Calculated properties

| formula | symmetry | system | theory | remark | minimum Ti–N distance at maximum stress among atoms that are neighbors in the unstrained crystal [angstrom] | max. Ti-N interatomic distance at max. stress (zero-strain neighbor list) [angstrom] |
|---|---|---|---|---|---|---|
| TiN | Fm-3m | under hydrostatic tension | r2SCAN | run without spin, though a magnetic state lies lower at the highest stress; past the first instability in r2SCAN | 2.45 | 2.45 |